Computed values

When TaNb$_{3}$N$_{4}$ (No. 12) is calculated with MACE-MPA-0 (machine-learned potential), the G$_{Hill}$ is 79.63 GPa and the E$_{Hill}$ is 217.8 GPa.